Relaxed structures from a DFT study of C on S's site next to Re on Mo's site in MoS2 (P63/mmc); 2H polytype, at the measured lattice

They can include metastable forms, forms that only their symmetry keeps from distorting, and reference structures, such as a clean host or a free molecule. Many lattices were held, and may come from another functional. Learned potentials proposed many of the starting structures, and made any amorphous part.

A supercell with the defect (1 C, 23 Mo, 1 Re and 47 S atoms, charge -1), relaxed in r2SCAN:
72
Lattice="0 10.9777 0 9.507 -5.4889 0 -3.169 0 -12.324" pbc="T T T"
S 6.303 -1.819 -10.805
S -1.6 0.91 -10.81
S 1.597 0.859 -10.801
S 4.737 0.858 -10.8
S 0.003 3.65 -10.819
S 3.167 3.637 -10.812
S 6.33 3.649 -10.82
S -1.574 6.4 -10.81
S 1.635 6.439 -10.791
S 4.699 6.439 -10.791
S 0.03 9.159 -10.806
C 3.167 -1.839 -10.288
Mo 6.327 -3.653 -9.261
Mo -0.013 1.817 -9.26
Mo 3.167 1.814 -9.255
Mo 6.345 1.818 -9.259
Mo 1.591 4.548 -9.257
Mo 4.741 4.548 -9.257
Mo -1.575 4.574 -9.258
Mo 0.007 7.326 -9.26
Re 3.166 7.457 -9.253
Mo -1.601 10.062 -9.258
Mo 1.649 -0.971 -9.22
Mo 4.683 -0.97 -9.218
S 6.345 -1.836 -7.697
S -1.603 0.912 -7.709
S 1.579 0.903 -7.701
S 4.755 0.903 -7.699
S 0.003 3.649 -7.704
S 3.167 3.642 -7.703
S 6.331 3.649 -7.703
S -1.57 6.401 -7.709
S 1.616 6.417 -7.726
S 4.717 6.417 -7.727
S -0.011 9.143 -7.697
S 3.166 -1.839 -7.544
S 6.337 -3.647 -4.629
S 1.585 -0.9 -4.625
S 4.755 -0.899 -4.627
S 7.925 -0.901 -4.629
S 0 1.843 -4.626
S 3.17 1.842 -4.627
S 6.339 1.842 -4.627
S 1.586 4.59 -4.626
S 4.755 4.589 -4.626
S 7.923 4.588 -4.626
S 0.003 7.332 -4.627
S 3.171 7.33 -4.623
Mo 7.922 -4.559 -3.072
Mo 3.172 -1.816 -3.071
Mo 6.34 -1.816 -3.076
Mo 1.586 0.929 -3.072
Mo 4.756 0.928 -3.071
Mo 7.924 0.926 -3.072
Mo 0 3.673 -3.073
Mo 3.171 3.673 -3.073
Mo 6.34 3.67 -3.073
Mo 1.588 6.418 -3.069
Mo 4.757 6.418 -3.069
Mo 0.002 9.161 -3.071
S 6.34 -3.638 -1.515
S 1.586 -0.901 -1.518
S 4.759 -0.904 -1.516
S 7.919 -0.904 -1.517
S -0.002 1.844 -1.518
S 3.17 1.842 -1.518
S 6.34 1.84 -1.518
S 1.585 4.586 -1.519
S 4.756 4.586 -1.518
S 7.923 4.587 -1.518
S 0 7.331 -1.518
S 3.173 7.333 -1.514

A supercell with the defect (1 C, 23 Mo, 1 Re and 47 S atoms, charge -1), relaxed in HSE06:
72
Lattice="0 10.9777 0 9.507 -5.4889 0 -3.169 0 -12.324" pbc="T T T"
S 6.303 -1.815 -10.789
S -1.601 0.911 -10.796
S 1.597 0.861 -10.784
S 4.738 0.86 -10.784
S 0.002 3.648 -10.803
S 3.167 3.634 -10.797
S 6.331 3.648 -10.803
S -1.572 6.401 -10.795
S 1.637 6.436 -10.776
S 4.697 6.437 -10.776
S 0.03 9.163 -10.79
C 3.167 -1.828 -10.276
Mo 6.326 -3.651 -9.264
Mo -0.015 1.817 -9.26
Mo 3.167 1.815 -9.254
Mo 6.347 1.817 -9.259
Mo 1.594 4.542 -9.258
Mo 4.739 4.542 -9.259
Mo -1.575 4.576 -9.259
Mo 0.008 7.328 -9.264
Re 3.166 7.478 -9.264
Mo -1.6 10.065 -9.259
Mo 1.647 -0.963 -9.216
Mo 4.687 -0.962 -9.214
S 1.624 6.423 -7.751
S 4.709 6.423 -7.752
S 6.346 -1.836 -7.714
S -1.607 0.913 -7.726
S 1.578 0.907 -7.716
S 4.757 0.907 -7.714
S 0.002 3.649 -7.722
S 3.167 3.641 -7.718
S 6.332 3.649 -7.721
S -1.566 6.403 -7.726
S -0.012 9.142 -7.715
S 3.167 -1.829 -7.56
S 6.337 -3.649 -4.611
S 1.585 -0.902 -4.608
S 4.755 -0.902 -4.61
S 7.924 -0.903 -4.611
S 0 1.841 -4.609
S 3.17 1.84 -4.609
S 6.339 1.839 -4.609
S 1.585 4.587 -4.609
S 4.755 4.587 -4.609
S 7.923 4.585 -4.609
S 0.003 7.329 -4.609
S 3.171 7.328 -4.606
Mo 7.922 -4.562 -3.07
Mo 3.172 -1.818 -3.071
Mo 6.34 -1.818 -3.075
Mo 1.585 0.927 -3.07
Mo 4.756 0.925 -3.07
Mo 7.924 0.924 -3.071
Mo 0 3.671 -3.071
Mo 3.17 3.67 -3.072
Mo 6.34 3.668 -3.072
Mo 1.587 6.415 -3.068
Mo 4.756 6.416 -3.068
Mo 0.002 9.159 -3.07
S 6.34 -3.642 -1.531
S 1.586 -0.903 -1.533
S 4.759 -0.906 -1.531
S 7.919 -0.906 -1.532
S -0.002 1.842 -1.533
S 3.17 1.84 -1.533
S 6.34 1.838 -1.533
S 1.585 4.584 -1.533
S 4.755 4.584 -1.534
S 7.923 4.585 -1.534
S 0 7.329 -1.533
S 3.173 7.331 -1.53

A supercell with the defect (1 C, 23 Mo, 1 Re and 47 S atoms, charge -1), relaxed in PBEsol:
72
Lattice="0 10.9777 0 9.507 -5.4889 0 -3.169 0 -12.324" pbc="T T T"
S 6.305 -1.819 -10.8
S -1.6 0.906 -10.807
S 1.595 0.857 -10.796
S 4.738 0.857 -10.795
S 0.003 3.646 -10.816
S 3.166 3.633 -10.809
S 6.328 3.645 -10.817
S -1.575 6.396 -10.806
S 1.634 6.432 -10.785
S 4.698 6.433 -10.785
S 0.026 9.158 -10.801
C 3.166 -1.837 -10.281
Mo 6.326 -3.655 -9.261
Mo -0.014 1.815 -9.26
Mo 3.166 1.811 -9.254
Mo 6.344 1.816 -9.259
Mo 1.59 4.544 -9.256
Mo 4.741 4.544 -9.256
Mo -1.574 4.57 -9.258
Mo 0.005 7.324 -9.261
Re 3.165 7.453 -9.253
Mo -1.603 10.058 -9.258
Mo 1.644 -0.971 -9.219
Mo 4.687 -0.969 -9.217
S 6.345 -1.838 -7.699
S -1.605 0.909 -7.713
S 1.578 0.9 -7.704
S 4.755 0.901 -7.702
S 0.002 3.645 -7.707
S 3.167 3.638 -7.705
S 6.33 3.645 -7.705
S -1.57 6.399 -7.712
S 1.616 6.414 -7.73
S 4.715 6.414 -7.731
S -0.013 9.14 -7.7
S 3.165 -1.84 -7.546
S 6.338 -3.645 -4.626
S 1.586 -0.898 -4.624
S 4.755 -0.897 -4.627
S 7.926 -0.898 -4.626
S 0.001 1.845 -4.623
S 3.171 1.845 -4.624
S 6.34 1.845 -4.625
S 1.587 4.593 -4.622
S 4.756 4.591 -4.622
S 7.924 4.59 -4.623
S 0.005 7.335 -4.624
S 3.172 7.334 -4.622
Mo 7.923 -4.557 -3.072
Mo 3.172 -1.813 -3.074
Mo 6.34 -1.813 -3.078
Mo 1.587 0.932 -3.072
Mo 4.757 0.93 -3.072
Mo 7.925 0.929 -3.073
Mo 0.001 3.676 -3.073
Mo 3.172 3.675 -3.072
Mo 6.341 3.672 -3.073
Mo 1.589 6.421 -3.069
Mo 4.757 6.421 -3.07
Mo 0.004 9.164 -3.071
S 6.341 -3.637 -1.521
S 1.588 -0.899 -1.522
S 4.758 -0.901 -1.522
S 7.92 -0.9 -1.522
S -0.001 1.847 -1.521
S 3.171 1.845 -1.521
S 6.34 1.842 -1.521
S 1.586 4.589 -1.521
S 4.756 4.588 -1.521
S 7.924 4.59 -1.521
S 0.001 7.334 -1.521
S 3.174 7.337 -1.518

A supercell with the defect (1 C, 23 Mo, 1 Re and 47 S atoms, charge -1), relaxed in RPBE:
72
Lattice="0 10.9777 0 9.507 -5.4889 0 -3.169 0 -12.324" pbc="T T T"
S 6.304 -1.821 -10.819
S -1.598 0.907 -10.823
S 1.597 0.857 -10.814
S 4.738 0.857 -10.813
S 0.004 3.648 -10.833
S 3.167 3.635 -10.825
S 6.329 3.646 -10.833
S -1.575 6.397 -10.822
S 1.633 6.435 -10.805
S 4.701 6.435 -10.804
S 0.028 9.156 -10.82
C 3.167 -1.84 -10.305
Mo 6.328 -3.655 -9.261
Mo -0.012 1.816 -9.261
Mo 3.167 1.812 -9.256
Mo 6.344 1.817 -9.259
Mo 1.591 4.548 -9.258
Mo 4.742 4.548 -9.258
Mo -1.575 4.57 -9.259
Mo 0.005 7.323 -9.261
Re 3.166 7.448 -9.254
Mo -1.601 10.058 -9.259
Mo 1.647 -0.972 -9.223
Mo 4.686 -0.971 -9.221
S 6.345 -1.838 -7.685
S -1.602 0.909 -7.697
S 1.579 0.9 -7.69
S 4.755 0.901 -7.687
S 0.003 3.647 -7.691
S 3.167 3.64 -7.691
S 6.331 3.647 -7.69
S -1.571 6.399 -7.697
S 1.614 6.414 -7.712
S 4.719 6.414 -7.713
S -0.011 9.141 -7.685
S 3.166 -1.842 -7.537
S 6.337 -3.644 -4.64
S 1.585 -0.898 -4.638
S 4.755 -0.897 -4.64
S 7.924 -0.899 -4.641
S -0.001 1.845 -4.638
S 3.171 1.844 -4.639
S 6.339 1.844 -4.64
S 1.585 4.592 -4.638
S 4.755 4.592 -4.638
S 7.923 4.59 -4.638
S 0.003 7.334 -4.639
S 3.171 7.333 -4.635
Mo 7.921 -4.557 -3.07
Mo 3.172 -1.813 -3.071
Mo 6.34 -1.814 -3.075
Mo 1.586 0.932 -3.071
Mo 4.756 0.93 -3.07
Mo 7.924 0.929 -3.071
Mo 0 3.676 -3.071
Mo 3.171 3.675 -3.072
Mo 6.34 3.673 -3.073
Mo 1.588 6.421 -3.069
Mo 4.757 6.421 -3.068
Mo 0.003 9.164 -3.071
S 6.34 -3.636 -1.5
S 1.586 -0.899 -1.505
S 4.759 -0.902 -1.501
S 7.918 -0.902 -1.502
S -0.002 1.847 -1.504
S 3.17 1.845 -1.505
S 6.34 1.842 -1.504
S 1.585 4.589 -1.505
S 4.755 4.588 -1.505
S 7.923 4.589 -1.505
S 0 7.333 -1.504
S 3.173 7.336 -1.5
